{"formula": "Mo3Al", "sg": "Pm-3n", "case": "freestanding (111) thin film (t = 0.46 nm), 7-layer slab, Al-terminated on both sides", "xc": "DFT-r2SCAN", "remark": "this method missed its lab check on elements' work functions", "work function [eV]": 4.00}
{"formula": "substitutional Ru at the Co site 0.7 Å below the Si-terminated CoSi2(111) surface", "xc": "RPBE on rescaled rev-vdW-DF2 geometries", "remark": "the same calculation in rev-vdW-DF2 missed its lab check on pure metals; the thin clean slab is slightly more stable with its upper planes slid", "energy to replace one cobalt atom with ruthenium, using solid ruthenium and ferromagnetic solid cobalt as reservoirs [eV]": 0.36}
{"formula": "α-cristobalite SiO2(101) with 4.9 single silanols per nm²", "case": "etch step (*O)3SiBr + HF(g) → (*O)2SiBrF + *OH (HF breaking the Si-O back bond), 1.63 nm² cell", "xc": "transition-state theory on HSE06-D3(BJ)//r2SCAN+rVV10 with a CCSD(T) cluster correction", "remark": "r2SCAN+rVV10 missed its lab check on barriers", "base-10 logarithm of the reaction rate in s⁻¹ per unoccupied site, starting from the gaseous reactant at 1 Torr and 25 °C": -17.8, "base-10 logarithm of the reaction rate in s⁻¹ per unoccupied site, starting from the gaseous reactant at 1 Torr and 250 °C": -9.2, "base-10 logarithm of the reaction rate in s⁻¹ per unoccupied site, starting from the gaseous reactant at 1 Torr and 600 °C": -4.6, "common logarithm of the rate coefficient in s⁻¹ for crossing the barrier from the adsorbed state at 25 °C": -16.5, "common logarithm of the rate coefficient in s⁻¹ for crossing the barrier from the adsorbed state at 250 °C": -4.2, "common logarithm of the rate coefficient in s⁻¹ for crossing the barrier from the adsorbed state at 600 °C": 2.3}
{"formula": "AuAl", "sg": "P21/m", "case": "Va_Al center, beta = 92°", "xc": "RPBE", "remark": "the same calculation in r2SCAN missed its lab check on diffusion in compounds; the path runs obliquely to this direction", "Em across (100) [eV]": 0.82, "activation energy of diffusion, formation plus migration, across (100), stoichiometric crystal at 300 °C [eV]": 1.49, "Em across (001) [eV]": 0.82, "activation energy of diffusion, formation plus migration, across (001), stoichiometric crystal at 300 °C [eV]": 1.49}
{"formula": "Ru_6/1T-PtSe2 (monolayer)", "case": "putative global minimum, unreacted with the surface", "xc": "HSE06+D3(BJ)//r2SCAN+rVV10", "remark": "the same calculation in r2SCAN+rVV10 missed its lab check; rests on an intact structure that is metastable against reacting with the surface; the program warned about an electronic state", "cluster binding energy per atom vs. separated adatoms on the surface (positive = bound) [eV]": 0.85, "cohesive energy per atom of the adsorbed cluster, including its bonding to the surface, vs. free atoms (positive = bound) [eV]": 3.57, "energy to split into supported clusters of 4 and 2 atoms [eV]": 2.66}
{"formula": "NiBi3", "sg": "Pnma", "case": "structure optimized with r2SCAN, axes chosen so that c > a > b", "xc": "HSE06 + Boltzmann transport with a constant mean free path", "remark": "the same calculation in r2SCAN missed its lab check; without dispersion, so weakly bound layers or chains may lie too far apart; a component's sign depends on the scattering that is assumed; so anisotropic that a polycrystal's value can lie far from the mean", "ordinary low-field Hall coefficient RH for B ∥ a at 295 K (negative for electrons) [×10⁻¹⁰ m³/C]": 3.58, "ordinary low-field Hall coefficient RH for B ∥ b at 295 K (negative for electrons) [×10⁻¹⁰ m³/C]": 2.49, "ordinary Hall coefficient R0 in the low-field limit (T = 295 K, H ∥ c, negative for electrons) [×10⁻¹⁰ m³/C]": 5.25, "ordinary Hall coefficient R0 in the weak-field limit at 295 K, averaged over directions (negative for electron-like carriers) [×10⁻¹⁰ m³/C]": 3.77}
{"formula": "lutetium monosilicide (LuSi)", "sg": "Cmcm", "case": "Lu_i center", "xc": "DFT-PBEsol", "remark": "not checked against measurements; its lowest form is Lu on Si's site plus Si interstitial", "defect formation energy (effective), E_f^eff, for the on-stoichiometry crystal at 300 °C [eV]": 6.39}
{"formula": "4H-SiC(0001), with one OH on each top Si atom", "case": "etch step (*C)3Si(OH) + HF(g) + HF(g) → (*C)3SiF + HF(g) + H2O(g) (HF replacing OH, with a second HF as the proton's relay), 0.98 nm² supercell", "xc": "transition-state theory on r2SCAN+rVV10", "remark": "this method missed its lab check on barriers; on the hexagonally stacked one of this polytype's two terraces", "log10 of the unimolecular rate constant in s⁻¹ at 25 °C, adsorbed state to transition state": -20.2, "log10 of the unimolecular rate constant in s⁻¹ at 250 °C, adsorbed state to transition state": -6.7, "log10 of the unimolecular rate constant in s⁻¹ at 600 °C, adsorbed state to transition state": 0.4}
{"formula": "stack of α-In2Se3-type In2S3 (fourfold side up), α-In2Se3-type In2S3 (fourfold side down) and α-In2Se3-type In2S3 (fourfold side up) (bottom to top) in AcBbA BcCaB CbAaC stacking", "case": "atomic planes listed from the bottom, A/B/C for anions and a/b/c for cations", "xc": "rev-vdW-DF2 with spin-orbit coupling", "remark": "not checked against measurements", "change in average atomic-site electrostatic potential from layer 1 to layer 2 (numbered from the bottom up) [mV]": 24.4, "change in average atomic-site electrostatic potential from layer 2 to layer 3 (numbered from the bottom up) [mV]": 5.5}
{"formula": "alpha-aluminum(III) oxide", "sg": "R-3c", "case": "C_O center, net charge +2 e", "xc": "DFT-r2SCAN", "Bader charge of one O atom 4.6 Å from the defect center [e]": -1.67}
{"formula": "F adatom overlayer on Si/Ti-terminated Ti5Si3(0001)", "case": "supercell area of 1.44 nm²", "xc": "r2SCAN+rVV10//rev-vdW-DF2", "remark": "not checked against measurements; run without spin, with rev-vdW-DF2's change with spin added; the program warned about an electronic state", "adlayer formation energy per adsorbate at 0.7/nm², with gas-phase F2 as the reference state [eV]": -5.59, "adlayer formation energy per adsorbate at 2.1/nm², with gas-phase F2 as the reference state [eV]": -5.59}
{"formula": "diamond (carbon)", "case": "interstitial Ag (Ag_i) diffusion, path: the lowest for long-range travel, charge 0", "xc": "DFT-PBEsol", "remark": "a change of spin could lower the barrier; a rival form or path lies close; the same calculation in r2SCAN missed its lab check", "lowest principal component of the activation elastic dipole tensor, transition state minus the orientation average of the ground state (positive if the crystal expands) [eV]": -25.6, "intermediate principal component of the activation elastic dipole, saddle point minus orientation-averaged ground state (positive if it expands the crystal) [eV]": 14.0, "largest eigenvalue of ΔPij = Pij(saddle) − ⟨Pij(ground state)⟩ averaged over orientations (positive for lattice expansion) [eV]": 15.2}